a dielectric-dependent hybrid + SOC gives the K0.5Na0.5Ta0.5Nb0.5O3–BiGaO3 heterointerface on K0.5Na0.5Ta0.5Nb0.5O3(001) a valence band offset ΔE_v (positive if lower in BiGaO3) of -0.812 eV, a theoretical band gap of K0.5Na0.5Ta0.5Nb0.5O3 of 3.46 eV and a theoretical band gap of BiGaO3 of 3.09 eV.
r²SCAN+rVV10 with HSE06 band edges gives Fd-3m Si(100) on Pnma CsPbBr3(010) a valence band offset ΔE_v (positive if lower in CsPbBr3) of 0.00909 eV and a conduction band offset ΔE_c (positive if lower in CsPbBr3) of -0.542 eV.
dielectric-dependent PBE0 gives an amorphous Al0.9Ba0.1O1.45 gate dielectric on GaN (remark: a learned potential made the glass) a theoretical E_g of the dielectric of 7.18 eV.
r²SCAN+rVV10 gives Ta(110) deposited on orthorhombic perovskite-structured SrHfO3(001) (remark: this method failed a lab check: a work of adhesion's change between two substrates) a reversible work per unit area to separate the interface into two free surfaces of 2.17 J/m², an effective work of adhesion min(W_sep, 2γ_metal) of 2.17 J/m² and a contact angle of 104 °.
HSE06 + SOC predicts that the ZnCdSe (68.75% Zn)–Zn0.5625Cd0.1875Mg0.25S0.625Se0.375 heterointerface on Zn0.75Cd0.25Se(001) has a conduction band offset ΔE_c (positive if lower in Zn0.6875Cd0.3125Se) of 0.306 eV, a valence band offset ΔE_v (positive if lower in Zn0.5625Cd0.1875Mg0.25S0.625Se0.375) of 0.450 eV, a theoretical band gap of Zn0.6875Cd0.3125Se of 1.91 eV and a theoretical band gap of Zn0.5625Cd0.1875Mg0.25S0.625Se0.375 of 2.66 eV.
r²SCAN+rVV10 gives Pm-3m TmAu(110) on F-43m CuBr(110) a smallest cross-interface atomic separation of 2.47 Å and an interface dipole barrier of -0.941 eV.
r²SCAN+rVV10 gives the orthorhombic Zr2Se(010)/orthorhombic GeS(100) interface a smallest cross-interface atomic separation of 2.47 Å and an interface dipole barrier of -0.728 eV.
DFT-r2SCAN predicts that BaNpO3 (space group Pm-3m) (remark: the magnetic order is undecided) has a magnetic moment per atom of 0.00 Bohr magnetons per atom.
r²SCAN+rVV10 with HSE06 band edges predicts that a cubic Cu3Au(100)/orthorhombic CdP2(100) Schottky contact (remark: this method failed a lab check: a barrier's change between two metals on one substrate) has a Schottky barrier to the conduction band of 0.873 eV and a Schottky barrier to the valence band of 1.24 eV.
HSE06 with r²SCAN's spin-orbit shift predicts that WSeTe/PtSe2 bilayer has a theoretical band gap of PtSe2 of 1.74 eV and a theoretical band gap of WSeTe of 1.49 eV.
r²SCAN+rVV10 with HSE06 band edges predicts that cubic RbH(110)/orthorhombic InS(101) has a valence band offset ΔE_v (positive if lower in InS) of -1.10 eV and a conduction band offset ΔE_c (positive if lower in InS) of 0.915 eV.
r²SCAN+rVV10 predicts that the tetragonal CoF2(101)/tetragonal SnO2(101) interface, fit 3 has a work per unit area to separate the interface into two free surfaces of 2.62 J/m², a smallest cross-interface atomic separation of 1.97 Å and an interface dipole barrier of -0.310 eV.